1. OH/H-terminated Si(100)-(2×1) (one of each per dimer, all OH on the same side of the dimer row), gain peak (mostly the rock of CH3 bonded to N) in the infrared difference spectrum (after less before, reacting groups only, field normal to the surface, 20 cm-1 line width) of the step O-H* + Hf(NEtMe)4 → O-Hf(NEtMe)3* + HNEtMe, 1.2 nm² surface cell: r²SCAN+rVV10 (remark: the product may have lower forms) ν̃_harm 1255 1/cm
2. β-Si3N4(0001) with 6.0 NH2 and 6.0 NH per nm², gain peak (mostly the scissor of NH2 bonded to Hf and Si; the higher in wavenumber of 2 such) in the infrared difference spectrum (after less before, reacting groups only, field normal to the surface, 20 cm-1 line width) of the step N-H* + Hf(OMe)4 → N-Hf(OMe)3* + MeOH, 1.5 nm² cell: r²SCAN+rVV10 (remark: such values missed their lab check in r2SCAN+rVV10; the product may have lower forms) ν̃_harm 1588 1/cm
3. hydroxylated (-111)-oriented monoclinic HfO2 surface with 2.3 × 10¹⁴ terminal and 2.3 × 10¹⁴ bridging OH per cm², band of the rock of CH3 bonded to Si (the lower in wavenumber of 2 such; one mode per cell) at the reacting site after the step O-H* + SiMe2(NMe2)2 → O-SiMe2(NMe2)* + HNMe2, 1.3 nm² surface cell: r²SCAN+rVV10 (remark: such values missed their lab check in r2SCAN+rVV10; the product may have lower forms) ν̃_harm 730 1/cm, harmonic wavenumber after deuteration (H → D) 567 1/cm
4. low quartz (silicon dioxide), defect pair of Na in an interstitial position and N incorporated on the O sublattice, charge +1, C1 symmetry, local vibrational mode: the 2nd highest of 2, an asymmetric Si-N-Si stretch, in a phonon gap: RPBE at r²SCAN's lattice (remark: its lab check passed, but had no case like this) ν_harm 962 1/cm